First-principles data

* ZnO in Pbca: r2SCAN distance to the next valence band 0.00 eV
* monoclinic Y2Ti4Ga3N3 in C2/c, monoclinic: r2SCAN resistivity times mean free path along worst axis 46.5 ×10⁻¹⁶ Ω m²